{"compound": "HfZr2VTe8", "space_group": "P3m1, #156", "method": "rev-vdW-DF2", "total magnetic moment per atom [μB/atom]": 0.11}
{"compound": "In4SeS3", "space_group": "P-3m1, #164", "system": "(0001)-plane biaxial strain: +2%", "method": "GLLB-SC", "calculated energy gap [eV]": 1.12}
{"compound": "ScInSi2O7", "space_group": "C2, #5", "method": "PBE0", "calculated energy gap [eV]": 6.27}
{"compound": "ScAl3O6", "space_group": "R3, #146", "system": "[0001] axis strained uniaxially by +3.6%", "method": "MACE-MPA-0 (machine-learned potential)", "strain-induced change in total energy [meV/atom]": 10.84, "σ_uniaxial (tensile > 0) [GPa]": 10.35}
{"compound": "InGaAl2O6", "space_group": "R3", "system": "+0.8% biaxial strain in the (0001) plane", "method": "DFT (PBE)", "calculated energy gap [eV]": 2.82}
{"compound": "ReMoO6", "space_group": "P4/mmm, #123", "system": "(001)-plane biaxial strain: +1%", "method": "r2SCAN meta-GGA", "V/N [Å^3/atom]": 13.6}
{"compound": "ScMnCo", "space_group": "Amm2, #38", "system": "(100)-plane biaxial strain: -2%", "method": "DFT (PBE)", "V/N [Å^3/atom]": 13.5}
{"compound": "AuPtCd2Pb2", "space_group": "F222, #22", "method": "AM05", "V/N [Å^3/atom]": 22.3}
{"compound": "Cu2CdSnO4", "space_group": "C2/m", "system": "-1.5% biaxial strain in the (001) plane", "method": "r2SCAN meta-GGA", "strain-induced change in total energy [meV/atom]": 4.798, "average of the two in-plane principal stresses (tension taken as positive) [GPa]": -3.485}
{"compound": "zirconium germanate (ZrGeO4)", "space_group": "P4/nbm, #125", "method": "DFT (PBE)", "conduction-band effective mass [m_0]": 1.08}
{"compound": "Mo4AlSe8", "space_group": "F-43m, #216", "system": "F-43m before relaxation", "method": "DFT (PBEsol)", "total magnetic moment per atom [μB/atom]": 0.07}
{"compound": "γ-cobalt(II) orthosilicate", "system": "(001)-plane biaxial strain: +1.5%", "method": "SevenNet-l3i5 (machine-learned potential)", "strain-induced change in total energy [meV/atom]": 0.018, "average of the two in-plane principal stresses (tension taken as positive) [GPa]": 0.772}